Simulation summary

Formula & Space group & Method & Formation energy [eV/atom] \\
\hline
AgCuTlInTe$_{4}$ & I$\bar{4}$, no. 82 & DFT-LDA & -0.2 \\
In2Al5P4As3 & R3m & GAM & 0.1 \\